With r2SCAN, we obtain for β-Ga2O3:H (C2/m, [H] = 9.5×10²⁰ cm⁻³, on 1.67% of O sites) (periodically repeated neutral dopants, site with 3 Ga neighbors (1 tetrahedrally coordinated), r2SCAN lattice constants of the pristine host, site symmetry m, no SOC) (remark: the same calculation in HSE06 missed its lab check; another form is close in energy, and other methods may prefer it) a m*_opt (electrons) of 0.519 mₑ and an unscreened plasma energy ħω_p of 1.59 eV.
With LAK on r2SCAN geometries, we obtain for heavily doped InP (F-43m) with 1.56% substitution of P by S ([S] = 3.1×10²⁰ cm⁻³) (periodically arranged neutral impurities, cell dimensions from r2SCAN+rVV10 for the undoped crystal, no spin-orbit interaction) (remark: the same calculation in HSE06 missed its lab check; the sampled k-points may miss some valleys) a m*_opt (electrons) of 0.276 mₑ and an unscreened plasma energy ħω_p of 1.24 eV.
With LAK on r2SCAN geometries, we obtain for ZnO:Mo (P63mc, [Mo] = 1.2×10²¹ cm⁻³, 2.78% of Zn sites) (neutral dopant in a 3m configuration, repeated periodically, cell clamped at the dopant-free r2SCAN lattice, SO coupling ignored) (remark: the same calculation in HSE06 missed its lab check) a m*_opt (electrons) of 0.606 mₑ and an unscreened plasma energy ħω_p of 2.31 eV.
With TASK on r2SCAN geometries, we obtain for Si3Ge (P-4m2) containing 1.5×10²¹ Bi atoms/cm³ in place of 12.5% of the Ge atoms (ordered alloy, periodic dopants in charge state q = 0, undoped lattice parameters from r2SCAN, w/o SOC) (remark: the same calculation in HSE06 missed its lab check; the sampled k-points may miss some valleys) a m*_opt (electrons) of 0.434 mₑ and an unscreened plasma energy ħω_p of 2.19 eV.
Calculations on 4H-SiC (P63mc) doped with 7.6×10²⁰ cm⁻³ N (1.56% of the C sublattice) (periodic neutral impurity centers of 3m symmetry, pseudo-cubic site with a first shell of 4 Si, pristine r2SCAN lattice vectors, non-SOC calculation) with LAK on r2SCAN geometries (remark: the same calculation in HSE06 missed its lab check; another form is close in energy, and other methods may prefer it) yield a m*_opt (electrons) of 0.435 mₑ and an unscreened plasma energy ħω_p of 1.55 eV.
With HSE06 on r2SCAN geometries, we obtain for R3m InGaZnO4 with 25% of the Ga atoms replaced by Ta (3.1×10²¹ cm⁻³) (crystal with separate Ga and Zn layers, neutral dopants in a periodic supercell, undoped r2SCAN lattice parameters, without SOC) (remark: this method missed its lab check; the mass is rough, as the band is strongly mixed; dopant states pin the Fermi level, so the carrier count is an estimate) a m*_opt (electrons) of 0.817 mₑ and an unscreened plasma energy ħω_p of 2.75 eV.